Q: What does rev-vdW-DF2//r2SCAN+rVV10 give for the reaction Al(NH3)2* + 3 F* → Al vacancy + AlF3(NH3)2(g) at a top Al atom (originally bonded to 4 F and 2 O) on a-AlOF (rebuilt surface, 1.39 nm² simulation cell) (remark: not checked against measurements; a state may be metastable; one site of one small amorphous model)?
A: The energy required for desorption of the etch product is 3.34 eV.

Task: estimate the r2SCAN+rVV10 result for the reaction CuBr2* → Cu vacancy + CuBr2(g) at a top Cu atom (originally bonded to 4 Cl) on CuCl2(001) (1.67 nm² cell) (remark: not checked against measurements; a lower magnetic state may exist).
Answer: energy required for desorption of the etch product 3.41 eV

Task: estimate the rev-vdW-DF2//r2SCAN+rVV10 result for the reaction Al(NMe2)3* → Al vacancy + Al(NMe2)3(g) at a top Al atom (originally bonded to 5 F) on α-AlF3(01-12), five-coordinated site (simulation cell with a 1.92 nm² cross-section parallel to the surface) (remark: not checked against measurements; a state may be metastable).
Answer: energy required for desorption of the etch product 3.75 eV

Q: What does rev-vdW-DF2//r2SCAN+rVV10 give for the reaction Al(py)2* + 3 F* → Al vacancy + AlF3(py)2(g) (py = pyridine) at a top Al atom (originally bonded to 3 F and 3 O) on fluorinated (0001)-oriented alpha-phase Al2O3, fluorine areal density 10.2×10¹⁴ cm⁻² (rebuilt surface, 1.37 nm² simulation cell) (remark: not checked against measurements; a state may be metastable; the starting site has a lower form; the surface has many rebuilt forms, and lower ones may exist)?
A: The energy required for desorption of the etch product is 4.40 eV.